First-principles data

Crystal; Symmetry; expt.; Method; Electron effective mass [m_e]
Si₇AsH₇; #1; -; r2SCAN+rVV10; 0.44
SnS (tin sulfide); #62; electron mass = 0.45 m_e (density-of-states, approximate); r2SCAN; 0.21
SnKSeCl; #31; -; r2SCAN+rVV10; 0.25
Hg₂AsI; #51; -; r2SCAN+D4; 0.09
CrSeCl; Pmmn; -; r2SCAN+rVV10; 0.60
Nb₂O₃Br₃; #5; -; r2SCAN+rVV10; 0.89
HfSnO4; P21212; -; r2SCAN; 0.41
ordered In₀.₂₅Ga₀.₅Al₀.₂₅Sb; #31; -; r2SCAN+rVV10; 0.13